Computed values

Crystal	System	Theory	Remark	Net Cu growth per cycle (200 °C) [atoms/nm²]
thermal ALD of Cu on Cu(111) from Cu(P(CH3)3)(acac), then (CH3)3CNH2	doses: 10 Pa for 2 s then 100 Pa for 10 s, with 5 s purges, acac: acetylacetonate	a mean-field microkinetic model on rev-vdW-DF2 (worse than guessing on published processes)	this model missed its lab check; the model has no sink for the precursor's carbon, so any that stays limits growth; no growth of Cu; that may be false, as this functional puts deposition too far uphill; a gap in growth may be false, as a full layer can jam in the model	0.0057